First-principles data

Pt3Cu2 (R-3m) | PET-OMat-S (machine-learned potential) | bulk modulus: 201 GPa